Calculated properties

formula, symmetry, experimental value, theory, calculated density [g/cm³], energy relative to competing phases [meV/atom], crystal binding energy relative to isolated atoms [eV atom⁻¹], electronic DOS g(E_F) [per eV per atom]
orthorhombic B4 Ti3, #71, "density 4.56 g/cm³ (orthorhombic, theoretical (X-ray) density)", r2SCAN, 4.58, -5, 6.54, 0.30